1. lithium niobite (LiNbO2), +2% biaxial strain in the (10-10) plane: LDA static dielectric constant 16
2. orthorhombic K2PdClBr3 [Amm2, #38]: r²SCAN static dielectric constant 5
3. rhombohedral Mg4ZnS4Se [R3m, #160]: GGA-PBEsol static dielectric constant 7
4. trigonal LaPtAsO6 [P312, #149], on the lattice of LaPtSbO6: GGA-PBEsol static dielectric constant 18